orthorhombic InPRh2 (space group Pmmn), (100) facet, 3.5 Å slab; HSE06 hybrid DFT (remark: doubtful: it includes the strain energy of another functional's geometry); surface energy σ 1.22 J/m²
orthorhombic NiO2Sb (space group C2221), (110) facet, 8.8 Å slab; r2SCAN meta-GGA (remark: doubtful: it includes the strain energy of another functional's geometry); surface energy σ 0.29 J/m²
Sc6Au5Ga (space group Cmmm), (010) surface, 21.4 Å film; r2SCAN+SOC (remark: doubtful: it includes the strain energy of another functional's geometry); surface energy σ 1.20 J/m²
tetragonal AgSe2Y (space group P-421m), (100) facet, 13.2 Å slab; MACE-MPA-0 (machine-learned potential); surface energy σ 0.46 J/m²
orthorhombic Ga3NPSb (space group Imm2), (100) facet, 5.5 Å slab; HSE03 (remark: doubtful: it includes the strain energy of another functional's geometry); surface energy σ 0.58 J/m²
monoclinic F4Zr (space group P21/c), (001) facet, 3.8 Å slab; HSE06 hybrid DFT; surface energy σ 0.44 J/m²
Cs2SeCl6 (space group Fm-3m), (110) surface, 10.9 Å film; MS0 (remark: doubtful: it includes the strain energy of another functional's geometry); surface energy σ 0.11 J/m²
tetragonal Cu2Hf2Pd (space group P4/mbm), (100) facet, 3.4 Å slab; r2SCAN meta-GGA; surface energy σ 1.95 J/m²
tetragonal CoNiPt2 (space group P4/mmm), (110) facet, 3.8 Å slab; EAM (force field); surface energy σ 2.61 J/m²
AlB2-type B2Hf (space group P6/mmm), (10-11) facet, 19.2 Å slab; GGA-PBEsol; surface energy σ 3.28 J/m²
NaHClBr (space group Cm), (010) surface, 8.8 Å film; HSE06 hybrid DFT; surface energy σ 0.12 J/m²
tetragonal B2C2Sr (space group I4/mcm), (101) facet, 8.9 Å slab; HISS (remark: doubtful: it includes the strain energy of another functional's geometry); surface energy σ 1.33 J/m²